Calculated properties

Calculations on Cs2TlGaH6 (Fm-3m, no. 225) with DFT-HSE06 yield a calculated band gap of 0.92 eV.